Simulation summary

CuAuBr6 [R-3, no. 148] was studied in PBEsol, where its volume per atom equals 25.9 Å^3/atom.